Calculated properties

Au4Ca2Rb (Immm, no. 71), (1 1 2) slab by DFT (r2SCAN) -> surface energy γ 0.47 J/m2
Cl5Sr2Tl (P2_1/c, no. 14), (1 0 1) slab by r2SCAN+rVV10 -> surface energy γ 0.40 J/m2
BeCu7Sc4 (P-3m1, no. 164), (10-10) slab by DFT (r2SCAN) -> surface energy γ 1.54 J/m2
Ca3O9Sc4 (C2/m, no. 12), (2 0 3) slab by DFT (r2SCAN) -> surface energy γ 1.35 J/m2
Ti2(CN2)N2 (Immm), (100) surface by DFT (r2SCAN) -> surface energy γ 0.66 J/m2
NaGe10MoTe8Se4 (P3m1), (11-20) surface by DFT (r2SCAN) -> surface energy γ 0.31 J/m2
Ba2CdTe3 (Pnma, no. 62), (1 0 2) slab by r2SCAN+rVV10 -> surface energy γ 0.56 J/m2
Al6Ni5 (Immm, no. 71), (0 0 1) slab, without spin polarization by DFT (r2SCAN) -> surface energy γ 1.82 J/m2
Ir3Si4 (Pnma), (011) surface by DFT (r2SCAN) -> surface energy γ 1.57 J/m2
C40 NbSi2 (P6_222, no. 180), (11-22) slab by DFT (r2SCAN) -> surface energy γ 2.22 J/m2
Mo2N (P6_3/mmc, no. 194), (10-12) slab by DFT (r2SCAN) -> surface energy γ 2.78 J/m2
Fe3Ge3Mo2W (P3m1, no. 156), (0001) slab, without spin polarization by DFT (r2SCAN) (remark: may be polar) -> surface energy γ 2.53 J/m2